Simulation summary

compound	space group	case	functional	remark	result
Li2TaNbO6	Pmm2	neutral O vacancy (next to 2 Li and 2 Nb), 40-atom cell	r²SCAN50	-	theoretical maximum gap around the Fermi energy 3.313 eV; theoretical electronic gap between occupied and empty levels 2.166 eV; maximum atom-resolved spin moment 0.231 μ_B
TlMnVCl<sub>6</sub>	P312	(11-20)-oriented surface, 9.5 Å thick film	HSE06	-	IP 7.35 eV
Au<sub>8</sub>Ag<sub>3</sub>	C2/m	-	EAM (force field)	-	bulk modulus B 154 GPa
ScAg<sub>2</sub>CoF<sub>7</sub>	Imma	Cl<sub>F</sub> (next to 1 Sc), 1/28 substitution	r²SCAN+rVV10	not the ground state	theoretical maximum gap around the Fermi energy 1.073 eV
Y<sub>2</sub>AuIn<sub>8</sub>	P4/mmm	C<sub>i</sub><sup>0</sup>, 33-atom host supercell, chemical potentials taken from the elemental phases	r²SCAN	-	energy of formation 2.03 eV
MoBiF6	R-3	Pb substituting for Bi, 1 in 4	r²SCAN	doubtful	unit cell dimension a 5.382 Å; ΔV<sub>atom</sub>/V<sub>atom</sub> 0.096 %
Pd<sub>2</sub>NiF<sub>8</sub>	C2/m	(100)-oriented surface, 4.5 Å thick film	PBEsol	not the ground state; doubtful	E<sub>vac</sub> − E<sub>F</sub> 7.62 eV
CsRbMgSn	Amm2	-	HSE06	-	theoretical maximum gap around the Fermi energy 0.521 eV; theoretical electronic gap between occupied and empty levels 0.521 eV